## AlN (aluminum nitride), defect pair of substitutional Mg on the Al site and a missing N atom
HSE results
(−/2−) double acceptor level above the valence band: 5.41 eV
(−/2−) double acceptor level below the conduction band: 0.19 eV

## RhAs2 (space group P21/c), interstitial H
r²SCAN with HSE06 band edges results
remark: further charges may be stable
(+/−) transition level above the valence band: 0.69 eV
(+/−) transition level below the conduction band: 0.04 eV

## K2NiF4-type calcium orthogermanate, H interstitial
HSE results
(+/−) transition level above the valence band: 3.57 eV
(+/−) transition level below the conduction band: 1.52 eV

## monoclinic hafnium oxide, defect pair of substitutional Mg on the Hf site and substitutional Zr on the Hf site
HSE results
(0/2−) transition level above the valence band: 1.30 eV
(0/2−) transition level below the conduction band: 4.39 eV

## hexagonal O26Si4Sr3Ta6 (space group P-62m, hexagonal), substitutional P on the Si site
r²SCAN with HSE06 band edges results
(+/0) donor level above the valence band: 4.70 eV
donor ionization energy (+/0): 0.01 eV

## 2H ε-gallium selenide, substitutional Sb on the Se site, 2i, frac. coords. 2/3 1/3 0.15
DD-RSH-CAM results
acceptor ionization energy (0/−): 0.45 eV
(0/−) acceptor level below the conduction band: 1.76 eV

## tetragonal ordered Hf0.75Zr0.25O2 (space group I-42m, tetragonal), missing O atom, Wyckoff 8i, at 0.25 0.25 0.35 in direct coordinates
HSE results
remark: further charges may be stable
(2+/0) transition level above the valence band: 4.65 eV
(2+/0) transition level below the conduction band: 1.53 eV

## tetragonal Ag2AlGaSe4 (space group I-4, tetragonal), missing Se atom
r²SCAN+rVV10 with HSE06 band edges results
(2+/0) transition level above the valence band: 0.40 eV
(2+/0) transition level below the conduction band: 1.48 eV
acceptor ionization energy (0/−): 1.47 eV
(0/−) acceptor level below the conduction band: 0.41 eV